First-principles data

## low-cristobalite SiO<sub>2</sub>(101) (single-silanol coverage: 4.9 nm⁻²), band of the antisymmetric deformation of CH3 bonded to O (6 modes per cell) at the reacting site after the step O-H* + Si(nPr)(OMe)3 → O-Si(OMe)3* + C3H8, 1.6 nm² supercell
PBEsol results
remark: such values missed their lab check in r2SCAN+rVV10; the product may have lower forms
harmonic wavenumber (intensity-weighted mean): 1426 cm-1

## gaseous Sb(SiH3), name: (silyl)antimony
binary-encounter-Bethe (BEB) theory on G0W0 levels//ωB97X-D3(BJ) results
remark: not checked against measurements
electron energy at the peak of the ionization cross section: 50 eV

## bare Ge(100), with buckled dimers (p(2×2)), surface Ge atom (bonded to 3 Ge, and to Ga of the adsorbate; 0.2 Å below the adsorbate-free surface's top heavy atom; one of 2 alike) beside reacted GaEt3 (split into C4H10Ga (on Ge) and C2H5 (on Ge)), coverage 0.78 per nm²
HSE06 ΔSCF on r2SCAN+rVV10 geometries results
remark: its lab check passed, but had no case like this; a 3p hole stands in for the 3d one; other products may be lower
core-level Ge 3d5/2 binding energy (from the vacuum level of the adsorbate-free surface, calibrated to one measured line): 33.25 eV
core-level Ge 3d5/2 binding-energy shift (relative to the substrate's own line): -0.57 eV

## H_i in a-In-Zn-O (In:Zn = 5:1), N = 174 atoms, sample 4
r2SCAN + transition-state theory results
remark: a learned potential made the glass; not checked against measurements
ratio of the proton's diffusivity to the deuteron's (at 100 °C): 2.8

## amorphous Ga-Zn-O with Ga:Zn = 2:1, O atom (bonded to 3 Ga at 1.84 to 2.22 Å), defect-free, melt-quenched sample 3
HSE06 on r2SCAN geometries results
remark: such values missed their lab check; a learned potential made the glass
quadrupole coupling C_Q of ¹⁷O: 5.90 MHz

## the reaction SiH2I2* → SiH2I* + I* on Si-terminated CoSi2(111) precovered with 3.6 CO per nm², 1.12 nm² cell
RPBE//rev-vdW-DF2 results
remark: any barrier to entering the layer is left out
energy of the transition state relative to the gas-phase reactant: 0.87 eV

## Sb_5 on ML 1T-PtSe<sub>2</sub>, without surface reaction
rev-vdW-DF2 results
remark: the same calculation in r2SCAN+rVV10 missed its lab check; the flat form isn't level
energy of the heaped or upright form less the flat-lying form: -0.80 eV

## GaSb (F-43m), interstitial hydrogen at the 90° Shockley partial with an gallium core, Burgers vector 1/6⟨112⟩, line along ⟨110⟩, glide plane (111), core structure: glide set, with the double-period reconstruction, one defect per 17.3 Å of line
r²SCAN results
distance from H to its nearest atom (in the bulk, charge +1): 1.77 Å
Löwdin charge of H (in the bulk, charge +1): -0.09 e

## baddeleyite-type HfO<sub>2</sub>, Sc<sub>Hf</sub>-W<sub>Hf</sub> pair, charge -1, spin 1, about C1 symmetry, nucleus: O with 3 Hf at 2.13 to 2.26 Å and 1 W at 2.16 Å, 2.16 Å from the atom with the most spin
HSE06 results
isotropic ¹⁷O hyperfine coupling a: -0.17 MHz
axial ¹⁷O hyperfine coupling b (A∥ = a + 2b): -2.48 MHz
quadrupole coupling eQVzz/h of ¹⁷O: -1.78 MHz
field-gradient asymmetry η: 0.43
net spin on the atom (in its Voronoi cell): 0.054 electrons
net p spin on the atom (in its PAW sphere): 0.011 electrons

## amorphous In-Ga-O with In:Ga = 1:2, Ga atom (bonded to 4 O; 2.64 Å from the defect) at interstitial H (charge -1; as a hydroxyl; nearest metals Ga at 2.5 Å, Ga at 2.5 Å, Ga at 2.5 Å, Ga at 2.6 Å and In at 2.8 Å)
LAK on r2SCAN geometries results
remark: such values missed their lab check; a learned potential made the glass; metals trap two of the electrons, and in HSE06 such forms are almost never as stable as charge +1; includes a lasting rearrangement of the glass
quadrupole coupling C_Q of ⁷¹Ga: 19.7 MHz

## the reaction SiH3CH3* → SiH2CH3* + H* on Ni/Si-terminated NiSi(010) (axes b < a < c)
RPBE//rev-vdW-DF2 results
remark: the barrier may be too low, as DFT didn't follow the whole path
activation barrier from the adsorbed reactant: 0.14 eV
energy of the transition state relative to the gas-phase reactant: -0.04 eV

## IrO<sub>2</sub> (P4<sub>2</sub>/mnm), La diffusion via vacancies, Ir-substitutional, in a pair with V_Ir, rich limits at Δμ<sub>i</sub> = 0 or zero vacancy formation energy, whichever is reached first, without other compounds
RPBE on r2SCAN geometries results
remark: the same calculation in r2SCAN missed its lab check; a structure wasn't relaxed in its final electronic state; diffusion in real samples may be far faster
activation energy of diffusion with equilibrium vacancies (Ir-rich): 5.51 eV
activation energy of diffusion with equilibrium vacancies (O-rich): 3.69 eV

## gaseous SrBr2, name: strontium dibromide
G0W0@ωB97X-D3(BJ)//ωB97X-D3(BJ) results
remark: not checked against measurements
binding energy of occupied level 2 (counted from the highest, with levels of like energy grouped): 10.2 eV
binding energy of occupied level 3 (counted from the highest, with levels of like energy grouped): 11.1 eV
binding energy of occupied level 4 (counted from the highest, with levels of like energy grouped): 22.3 eV

## the reactant complex of the gas-phase protolysis Ni(tmeda)ClF + HF → Ni(tmeda)F2 + HCl, triplet; tmeda: tetramethylethylenediamine
ωB97X-D3(BJ) results
H-Cl distance (bond that the reaction forms): 5.06 Å
H-Cl Mayer bond order (bond that the reaction forms): 0.00

## Ge at the coincidence-site interface formed by Ru(0001) and WC-structure TaN(0001) with Ta termination, substituting for Ru 3.3 Å from the interface plane, one solute atom per 1.01 nm², matched at 16:13 surface cells, rotated by 13.9°, TaN strained by 2.2% and 2.2%
r²SCAN results
remark: not checked against measurements; an idealized interface, with no sites tried inside the TaN
segregation energy from a substitutional site in bulk Ru (negative if bound): -0.38 eV

## reaction SiH<sub>2</sub>Cl<sub>2</sub>* → SiH<sub>2</sub>Cl* + Cl* on Ni-terminated δ-Ni<sub>2</sub>Si(100) (axes b < a < c) precovered with 2.9 PF<sub>3</sub> per nm², 1.05 nm² surface supercell
harmonic transition-state theory on r2SCAN+rVV10//rev-vdW-DF2 results
remark: the same calculation in rev-vdW-DF2 missed its lab check on clean surfaces' barriers; the layer rearranges into a higher form than its reference, and a lower one may exist; the barrier may be too low, as DFT didn't follow the whole path
log10 of the backward rate constant in s⁻¹ (300 °C, per site at unit coverages): 2.1
log10 of the reaction probability per collision from the gas (300 °C, if the layer doesn't block it): 0.0

## 4H-SiC (P63mc), P on Si's site next to Ti on Si's site, 4H polytype, charge 0, spin 1/2, on the quasi-cubic site of Si and the quasi-cubic site of Si, about C1 symmetry, nucleus: Si with 4 C at 1.84 to 1.90 Å, 3.19 Å from the atom with the most spin
HSE06 results
remark: the isotropic part lacks core polarization
isotropic ²⁹Si hyperfine coupling a: -32.0 MHz
axial ²⁹Si hyperfine coupling b (A∥ = a + 2b): -1.26 MHz

## CoSi (P213), interstitial N, most stable site, N next to 2 Si and 3 Co, N taken from N2 gas
RPBE on rescaled r2SCAN geometries results
remark: not checked against measurements
solution energy (without zero-point energy): 3.10 eV
solution energy (with zero-point energy from r2SCAN): 3.15 eV

## vitreous As<sub>2</sub>Se<sub>3</sub>, one N2 molecule, site of lowest insertion energy in one supercell, nearest atom of the unperturbed glass 2.76 Å from its center, tightest contact N–Se 3.13 Å, thermal motion neglected
r2SCAN+rVV10 results
remark: a learned potential made the glass
Bader charge of the molecule: -0.10 e
bond length in the molecule: 1.115 Å
largest displacement of an atom of the glass: 0.86 Å
strain energy of the glass: 0.13 eV

## O<sub>2</sub> on GaN(10-10) with each top-layer Ga capped by one F and each top-layer N by one H, coverage 1.01 per nm², reacted: split into NOH (with NH from the surface, unbound) and O (on Ga), 1 O-O bond opened
r2SCAN+rVV10 results
remark: not checked against measurements; other products may be lower
reactive adsorption energy from the gas (negative if exothermic): -1.06 eV

## vitreous GeSe<sub>2</sub>, reaction Se-Se + HBr → Se-Br + H-Se of one molecule with one Se-Se bond, at one typical 2.34 Å bond, attacked Se bonded to 1 Se and 1 Ge, leaving Se bonded to 1 Se and 1 Ge at 102° to the bond
r2SCAN+rVV10 results
remark: a learned potential made the glass; the attacked bond doesn't fully break
zero-point correction to the reaction energy (from the free gas and the empty glass): 0.05 eV

## GaAs, Fe<sub>i</sub> defect
HSE06 results
remark: a lower state may be missing; a charge may not be stable; unreliable, as a larger cell changes the relaxation energy greatly; this method missed its lab check on levels
relaxation energy (electron capture at charge +2): 0.20 eV

## In-Ga-Zn oxide (amorphous, 1:1:2 metal atomic ratio), In atom (with a share of the trapped electrons; neighbours O at 2.15, 2.25, 2.26, 2.26 and 2.47 Å; nearest metal Zn at 2.60 Å; 4.14 Å from the defect) at interstitial H (charge -1; as a hydroxyl; nearest metals Zn at 2.5 Å, Zn at 2.5 Å, Zn at 2.7 Å, Ga at 2.8 Å and In at 3.1 Å)
r²SCAN results
remark: a learned potential made the glass; it may ionize in a larger cell; metals trap two of the electrons, and in HSE06 such forms are almost never as stable as charge +1; includes a lasting rearrangement of the glass
gain of s electrons in the atom's sphere (relative to the same atom without the defect): 0.12

## surface reaction CF<sub>2</sub>O_ads → CF<sub>2</sub>_ads + O_ads on single-crystal Ir(100)
RPBE//rev-vdW-DF2 results
energy of the transition state relative to the gas-phase reactant: 0.78 eV

## amorphous Ga-Zn-O with Ga:Zn = 1:1, Zn atom (bonded to 4 O; 3.15 Å from the defect) at an O vacancy (charge +2; the missing O was bonded to 2 Ga and 1 Zn; nearest metals Zn at 1.6 Å, Ga at 2.2 Å, Ga at 2.6 Å, Zn at 3.2 Å and Ga at 3.3 Å)
r²SCAN results
remark: such values missed their lab check; a learned potential made the glass; includes a lasting rearrangement of the glass
quadrupole coupling C_Q of ⁶⁷Zn: 41.4 MHz
field-gradient asymmetry η: 0.28

## hydroxylated alpha-phase Al<sub>2</sub>O<sub>3</sub> (0001) with 15.3 × 10¹⁴ bridging OH groups per cm², O atom (in C4H10AlO4; bonded to 2 O) of the adsorbed product of the step O-AlMe(OiPr)* + O3 → O-Al(OiPr)(OOOMe)* (earlier: AlMe2(OiPr) monomer binds at O-H and loses Me as CH4), at a coverage of 0.73/nm²
r2SCAN on r2SCAN+rVV10 geometries results
remark: the product may have lower forms; less sure, as electrons probably drifted into a level that the hole pulls down
Bader charge of O (with the core hole, counting its charge): 0.00 e
adsorbate's gain of Bader electrons with the core hole (which overstates the charge transfer): 0.10

## bare silicon (001) surface with a 2×1 reconstruction, band of the bend of GeH bonded to Ge and two Si (2 modes per cell) at the reacting site after the step Ge2H6(g) → Ge2H5* + H* (at the two atoms of one dimer (bare Ge and bare Ge)), 2.4 nm² supercell
rev-vdW-DF2 results
remark: the product may have lower forms
harmonic wavenumber (intensity-weighted mean): 533 cm-1

## Ru (P6<sub>3</sub>/mmc), under [2-1-13] uniaxial tensile stress
r²SCAN results
transverse strain (along [01-10], at 1% tensile strain): -0.2 %
transverse strain (along [01-10], at 2.5% tensile strain): -0.5 %
transverse strain (along [01-10], at 5% tensile strain): -1.0 %

## CH group replacing one S atom in a suspended 1T-ZrS<sub>2</sub> monolayer
dielectric-dependent range-separated hybrid r2SCAN results
remark: one charge is never the lowest in HSE06 (negative U); such values missed their lab check
transition level above valence band (+1/0): 1.63 eV
transition level below conduction band (+1/0): 1.22 eV
transition level relative to the vacuum level (+1/0): -5.87 eV
transition level above valence band (0/-1): 0.89 eV
transition level below conduction band (0/-1): 1.97 eV
transition level relative to the vacuum level (0/-1): -6.62 eV

## CH<sub>2</sub>C(C)CH<sub>2</sub> on Al/Cu-terminated η2-CuAl(001) (axis setting b < c < a)
rev-vdW-DF2 results
shortest bond from adsorbate C to surface Al: 1.92 Å
shortest bond from adsorbate C to surface Cu: 1.96 Å
longest C-C bond length within the adsorbate: 1.48 Å
C-H bond length within the adsorbate: 1.10 Å

## HfSiO<sub>4</sub> (I4<sub>1</sub>/amd), Y<sub>Hf</sub> defect, charge 0, spin 1/2, about C1 symmetry, nucleus: Hf with 8 O at 2.04 to 2.29 Å, 2.11 Å from the atom with the most spin
DD-PBE0 on HSE06 geometries results
remark: the defect's images may have set the spin's place; the isotropic part lacks core polarization
isotropic ¹⁷⁷Hf hyperfine coupling a: -18.6 MHz
axial ¹⁷⁷Hf hyperfine coupling b (A∥ = a + 2b): -0.68 MHz

## reaction MoH2Cp2* → MoH2(cyclo[CCHCHCHCH])(Cp)* + H* on Si-terminated tetragonal MoSi2(112) precovered with 3.0 (Cp) per nm², 1.65 nm² surface supercell
r2SCAN+rVV10//rev-vdW-DF2 results
remark: the same calculation in rev-vdW-DF2 missed its lab check on clean surfaces' barriers; the search may have missed a lower arrangement of the layer; it binds differently on the clean surface
energy of the transition state less that on the clean surface, both relative to the gas: 0.32 eV